First-principles data

A Ca-for-Cd substitution in hexagonal cadmium(II) sulfide (1 in every 18 substituted) was studied in HSE06, where its substitution energy equals -2.44 eV.

A (111)-oriented surface of cubic intermetallic Ba₂Sr₆Au (space group Fm-3m, #225) (film 7.0 angstroms in thickness) was studied in PBEsol (remark: doubtful), where its density of states within about 0.2 eV of the Fermi level equals 1.141 states/eV per atom.

Within HSE06, a neutral Al vacancy (site 4 of 4) in NbMoPt2Al4 (space group Pmm2) (32-atom cell) is found to have a density of states within about 0.4 eV of the Fermi level of 0.461 states/eV per atom.

A neutral vacancy on the Pt sublattice (site 1 of 5) in tetragonal intermetallic Sc₃TaPt₁₂ (space group P4/mmm, #123) (32-atom supercell) was studied in r2SCAN, where its density of states within about 0.4 eV of the Fermi level equals 0.433 states/eV per atom.